DFT results

Q: What does HSE06 give for a nearest-neighbor F$_{i}$–Sn$_{Si}$ pair in quartz (SiO$_{2}$) [P3$_{2}$21] (charge 0, spin 1/2, about C1 symmetry, nucleus: Si with 4 O at 1.60 to 1.62 Å, 3.98 Å from the atom with the most spin) (remark: HSE06, which gave the structure, may spread the hole too far)?
A: The spin-up minus spin-down electron count in the atom's Voronoi cell is 0.000 electrons.

Q: What does r2SCAN molecular dynamics give for one impact of a neutral 5 eV H atom on bare (0001) face of Ru (incident perpendicular to a 0 K slab, targeted 0.1 Å from the uppermost Ru atom, undeflected path passing 0.10 Å from a top Ru atom and 1.48 Å from one 2.0 Å below the top, depths positive below and negative above the uppermost host atom) (remark: one trajectory, not a mean; leaves out the loss to the electrons, which may be larger)?
A: The distance from the impinging particle to its closest neighbor after 0.3 fs of simulation time is 2.81 Å, the distance from the impinging particle to its closest neighbor after 2.2 fs of simulation time is 2.18 Å, the distance from the impinging particle to its closest neighbor after 3.9 fs of simulation time is 1.54 Å, the distance from the impinging particle to its closest neighbor after 5.8 fs of simulation time is 1.01 Å, the distance from the impinging particle to its closest neighbor after 6.7 fs of simulation time is 1.12 Å and the distance from the impinging particle to its closest neighbor after 8.5 fs of simulation time is 1.79 Å.

Q: What does r2SCAN + T-matrix and Boltzmann transport give for interstitial Fe in C [Fd-3m] (charge +1, 1 unpaired electron, no free-carrier scattering) (remark: this method missed its lab check on dopants that give free carriers; leaves out scattering by the defect's spin or reorientation)?
A: The critical defect concentration for a 10% drop in κ$_{L}$ at 300 K is 8.6e+17 cm⁻³ and the critical defect concentration for a 50% drop in κ$_{L}$ at 300 K is 1.1e+19 cm⁻³.

Task: estimate the RPBE result for a periodically ordered alloy containing 1 Y_Al per 4 Al lattice sites in AlN [P6$_{3}$mc] (wurtzite phase, neutral Al$_{3}$YN$_{4}$ cell with P3m1 symmetry, Y ordered in complete (0001) layers, under uniaxial tensile stress along [0001]).
Answer: true tensile stress at 13.8% strain 26.1 GPa, true tensile stress at 15% strain 25.8 GPa, true tensile stress at 15.6% strain 25.4 GPa, true tensile stress at 16.2% strain 24.7 GPa and true tensile stress at 17.5% strain 15.7 GPa

Task: estimate the binary-encounter-Bethe (BEB) theory on Hartree-Fock orbitals with an ωB97M-V threshold result for gaseous RuMeCl2 (name: dichloro(methyl)ruthenium) (remark: not checked against measurements; Hartree-Fock's electronic state may differ from DFT's).
Answer: maximum total electron-impact ionization cross section 14.0 Å² and peak position of the electron-impact ionization cross section 73 eV

Q: What does r2SCAN-D4/SMD//B3LYP-D4 give for aqueous-phase rupture of the Ge–O linkage in Ge(OH)$_{3}$-OGe(OH)$_{3}$, a cluster mimicking GeO$_{2}$, by HF$_{2}$⁻ in the presence of NH$_{4}$⁺ (3 additional explicit water molecules, 1 M preassociated etchant, associative pathway) (remark: this method missed its lab check; the change with temperature is unreliable)?
A: The base-10 logarithm of the per-bond Eyring rate in s⁻¹ at 80 °C and a pre-associated etchant concentration of 1 mol L⁻¹ is 8.8.

Q: What does ωB97M-V//ωB97X-V give for gaseous Mo(HCOO)Cl4?
A: The multiplicity of the most stable spin state is 2.

Task: estimate the B2GP-PLYP-D3(BJ)//ωB97X-D3(BJ) result for gaseous ZnMeF (name: fluoro(methyl)zinc).
Answer: vertical ionisation energy (VIE) 11.38 eV

Task: estimate the r2SCAN result for Al replacing Sc at the Σ3 (112) symmetric tilt boundary about [1$\bar{1}$0] in Cu3Au-type Al$_{3}$Sc (scandium site, 3.5 Å from the GB plane, single antisite in a boundary cell of 1.64 nm²) (remark: not checked against measurements).
Answer: E$_{seg}$ relative to a substitutional site in bulk Al$_{3}$Sc (negative if bound) -0.23 eV

Task: estimate the r2SCAN with HSE06 band edges result for Hf$_{Ti}$ in rhombohedral TiBaO$_{3}$ (at the chemical-potential limit giving the lowest formation energy, Δμ(Hf) = -1.49 eV, Δμ(Ti) = -0.29 eV (elemental references)) (remark: not checked against measurements).
Answer: defect formation energy at the valence band maximum (q = 0) 0.12 eV and formation energy for E$_{F}$ in the middle of the band gap 0.12 eV

Q: What does r2SCAN + spin-orbit coupling give for Lu2Ni12As7 [P-6] (r2SCAN structure)?
A: The a-axis ρ₀λ figure of merit in the constant-mean-free-path approximation is 51.5 ×10⁻¹⁶ Ω m², the c-axis ρ₀λ figure of merit in the constant-mean-free-path approximation is 14.2 ×10⁻¹⁶ Ω m² and the resistivity × mean free path (constant MFP, based on direction-averaged conductivity) is 27.4 ×10⁻¹⁶ Ω m².

Q: What does ωB97X-D3(BJ) give for the transition state for the gas-phase ligand-exchange reaction SiF$_{4}$ + Al(C$_{2}$H$_{5}$)$_{3}$ → SiF$_{3}$CH$_{2}$CH$_{3}$ + Al(C$_{2}$H$_{5}$)$_{2}$F (reaction path with spin multiplicity 1)?
A: The d(Si–F) of the breaking bond is 1.66 Å, the Mayer bond order (MBO) of the Si–F bond being broken is 0.85, the d(Al–C) of the breaking bond is 2.04 Å, the Mayer bond order (MBO) of the Al–C bond being broken is 0.73, the distance between the Si and C atoms of the bond being made is 2.42 Å and the forming-bond Si-C Mayer BO is 0.41.

Task: estimate the r2SCAN+rVV10 on rev-vdW-DF2 geometries result for an ordered monolayer of the phosphonic acid C8H19O3P (R-PO(OH)2 → RPO3H* + ½ H2, R = octyl) on unmodified iridium (111) (molecular coverage 3.93 nm⁻², 1 per periodic cell) (remark: not checked against measurements).
Answer: WF of the uncoated surface 5.63 eV

Q: What does r2SCAN+rVV10 give for the reaction Si-C + HBr → Si-Br + H-C of one molecule with one Si-C bond in hydrogenated amorphous silicon carbonitride (SiCN:H) with 39% H (modelled as Si36N22C28H54) (at one 1.89 Å bond picked for a low transition state, with the attacked Si bonded to 1 H, 2 N and 1 C, and the leaving C to 1 H and 3 Si at angles of 99°, 112° and 124° to the bond, in the product) (remark: the glass is a bond-switching model)?
A: The partial charge of the attacked silicon from Bader analysis is 2.84 e, the Bader charge of the leaving carbon is -1.33 e, the Bader effective charge of the Br atom originating from the molecule is -0.70 e and the Bader charge on the transferred H atom is -0.02 e.

Task: estimate the r2SCAN result for an In atom (with a share of the trapped electrons; neighbours O at 2.20, 2.22 and 2.24 Å; nearest metal Zn at 2.96 Å; 3.88 Å from the defect) at interstitial H (charge -1; as a hydroxyl; nearest metals Zn at 2.3 Å, Ga at 2.3 Å, In at 2.5 Å, Ga at 2.8 Å and In at 2.8 Å) in InGaZnO$_{4}$ (amorphous, quench rate = 3 K/ps) (remark: such values missed their lab check, which had only other elements; a learned potential made the glass; it may ionize in a larger cell; metals trap two of the electrons, and in HSE06 such forms are almost never as stable as charge +1).
Answer: ¹¹⁵In quadrupolar coupling constant C_Q -279 MHz and quadrupolar asymmetry parameter η$_{Q}$ 0.86

Q: What does r2SCAN+rVV10 give for HfO$_{2}$ (polar orthorhombic Pca2₁) doped with La on 6.25% of the cation sublattice and charge-balanced by vacancies on 1.56% of O sites (Hf$_{30}$La$_{2}$O$_{63}$ SQS (one configuration), (001) film, in-plane strain -3% biaxial, single domain, long axis labelled 1, polarization axis labelled 3 with its sense taken from the fluorite parent) (remark: functionals disagree widely)?
A: The e33^clamped-ion is 0.60 C/m2 and the e33^int is -0.89 C/m2.

Q: What does PBEsol (partly with r2SCAN force constants) + T-matrix and Boltzmann transport give for Ta$_{Ga}$ in GaP (charge q = 0, 2S = 2, n$_{def}$ = 1×10²⁰ cm⁻³) (remark: the same calculation in r2SCAN missed its lab check; leaves out scattering by the defect's spin or reorientation; from a small supercell, whose images affect the defect strongly)?
A: The decrease in the lattice contribution to the thermal conductivity at 300 K is 65 % and the additional thermal resistivity at 300 K is 20 m K/kW.

Q: What does rev-vdW-DF2//r2SCAN+rVV10 give for EtOH adsorbed on bare Ge(100), with buckled dimers (p(2×2)) (molecular adsorption, coverage 0.78 nm⁻²) (remark: the same calculation in r2SCAN+rVV10 missed its lab check)?
A: The adsorbate binding energy E$_{b}$ (more negative = stronger binding) is -0.76 eV.

Q: What does r2SCAN+rVV10 give for the reaction C3H9OSi* + H2 → C3H10OSi + H* at a full inhibitor layer of (dimethylamino)trimethylsilane (bound by SiMe3(NMe2) + H* → SiC3H9* + C2H7N; 3.0 per nm²) on hydroxylated m-ZrO$_{2}$($\bar{1}$11) surface (4.5 bridging OH/nm²) (1.33 nm² supercell) (remark: this method missed its lab check on layers' densities and losses)?
A: The reaction energy to the adsorbed products, relative to the separated reactants is 0.99 eV, the ΔE, separated reactants → separated products is 2.08 eV and the energy of desorption of the volatile product is 1.09 eV.

Q: What does HSE06//r2SCAN+rVV10 give for the initially bare amorphous Al$_{2}$O$_{3}$ surface after substitution of 2 F for each of 7.2 O atoms per nm² (1.11 nm² surface cell) (remark: a rebuilt layer, which a real surface needn't reach; one patch of a glass that a learned potential made; the slab may be too thin)?
A: The valence band maximum of the slab's upper half relative to vacuum is -9.49 eV and the lowest empty level of the top half of the slab, measured from vacuum is -3.03 eV.

Q: What does ωB97M-V with measured sublimation enthalpies and rev-vdW-DF2's formation energy of the solid give for the reaction 1/2 [RhCl(CO)2]2(g) + 4 SiH2Cl2(g) → RhSi(s) + 3 SiHCl3(g) + 2 CO(g) + 5/2 H2(g) (remark: this method missed its lab check)?
A: The ΔH$_{r}$ at 298 K is -2.15 eV.

Q: What does ωB97X-D3(BJ) give for gaseous AsH (name: arsenic monohydride)?
A: The ZPE is 0.138 eV and the harmonic vibrational wavenumber is 2220 1/cm.

Task: estimate the r2SCAN result for the Frank partial of vacancy type in GaAs [F-43m] (Burgers vector 1/3⟨111⟩, line along ⟨110⟩, fault plane (111), core structure: 5/7 ring, with every atom fourfold, dipole array with cores 17 Å apart) (remark: not checked against measurements; the cell has little or no gap, so it may not be converged).
Answer: smallest bond angle in the gallium-core dislocation structure 80 ° and θ$_{max}$ at the Ga core 140 °

Task: estimate the ωB97M-V//ωB97X-D3(BJ) result for the gas-phase dissociation 4-ClC6H4NH2⁺ → C6H5ClN⁺ (SMILES [NH]c1ccc(Cl)cc1) + H (parent molecule: 4-chloroaniline) (remark: not checked against measurements).
Answer: ΔE$_{diss}$(0 K) 4.15 eV

Task: estimate the r2SCAN+rVV10 result for O-deficient orthorhombic Pca2_1 ZrO$_{2}$ with uncompensated vacancies on 3.12% of the O sites ((001) film, biaxial misfit strain 0%, Zr$_{32}$O$_{62}$ computational cell).
Answer: mean Born charge of zirconium 5.29 e and mean Born charge of oxygen -2.73 e

Task: estimate the ωB97M-V//ωB97X-D3(BJ) result for the gas-phase dissociation GeH2Ph⁻ → GeH2⁻ + Ph (remark: not checked against measurements).
Answer: ΔE$_{diss}$(0 K) 3.32 eV

Q: What does PBE0-D3(BJ)//ωB97X-D3(BJ) give for gaseous Ru(OAc)⁺ (triplet, cation of: (acetato)ruthenium) (remark: the singlet is spin-contaminated, so the true gap is probably about twice this)?
A: The electronic energy of the singlet state with respect to the triplet state is 0.38 eV.

Q: What does rev-vdW-DF2 on r2SCAN+rVV10 geometries give for one Xe atom in amorphous hydrogenated silicon nitride (SiN:H) with 20 atomic percent hydrogen (simulation cell Si$_{44}$N$_{62}$H$_{26}$) (remark: not checked against measurements; the glass is a bond-switching model)?
A: The median permeation barrier over 5 cells (highest point on the lowest-barrier path through the glass, relative to the free gas) is 5.63 eV.

Q: What does ωB97M-V//ωB97X-D3(BJ) give for the gas-phase dissociation TiPhCl3⁺ → TiPhCl2 + Cl⁺ (remark: not checked against measurements)?
A: The ΔE$_{diss}$(0 K) is 7.84 eV.

Task: estimate the r2SCAN result for Re at the Σ7 (321)[$\bar{1}$11] STGB of bcc Mo (Mo-site substitution, d = 3.3 Å from the GB plane, GB area per solute 0.93 nm²) (remark: this method missed its lab check).
Answer: ΔE$_{seg}$ (bulk Mo substitutional reference, negative = exothermic segregation) -0.07 eV

Q: What does transition-state theory on RPBE//r2SCAN+rVV10 give for the reaction GeH4(g) + H* → GeH3* + H2(g) (exchange with a surface group; the molecule's Ge atom gives one of its own H atoms to the leaving group, and takes the surface's) at a surface Ge atom next to Si on H-covered Si(001)-2×1 (2.36 nm² surface cell) (remark: not checked against measurements)?
A: The log10 of the reaction rate per free site in s⁻¹ from the gas at 1 Torr and 400 °C is -11.5, the log10 of the reaction rate per free site in s⁻¹ from the gas at 1 Torr and 600 °C is -7.6, the log10 of the reaction rate per free site in s⁻¹ from the gas at 1 Torr and 800 °C is -5.2 and the log10 of the reaction rate per free site in s⁻¹ from the gas at 1 Torr and 1000 °C is -3.4.

Q: What does r2SCAN give for an In atom (bonded to 6 O; 3.61 Å from the defect) at interstitial H (charge -1; as H on metal; nearest metals In at 1.9 Å, In at 2.2 Å, In at 2.6 Å, In at 3.2 Å and In at 3.3 Å) in amorphous In-Ga-Zn oxide (In:Ga:Zn = 10:1:1) (remark: such values missed their lab check, which had only other elements; a learned potential made the glass; usually not the lowest form at this charge)?
A: The ¹¹⁵In quadrupolar coupling constant C_Q is 178 MHz and the quadrupolar asymmetry parameter η$_{Q}$ is 0.80.